First-principles data

Compound & Symmetry & Case & Theory & Remark & Substitutional energy [eV] \\
\hline
potassium bisulfide (KHS) & Cmcm & substitutional antimony on the sulfur site (SbS), 1 in 8 & SCAN & doubtful: it includes the strain energy of another functional's geometry & 3.32 \\
Al₄CuPd₂ & P4/mmm & substitutional indium on the aluminum site (InAl), 1 in 16 & MACE-MPA-0 (machine-learned potential) & - & 0.80 \\